An O atom (bonded to 2 In and 1 Zn at 1.96 to 2.12 Å) in low-density non-crystalline InGaZnO$_4$ (mass density 5.24 g/cm³) (melt-quench model no. 1, without defects) was studied in r2SCAN with semicore states (remark: such values missed their lab check; a learned potential made the glass), where its oxygen-17 quadrupolar coupling C_Q equals 4.83 MHz.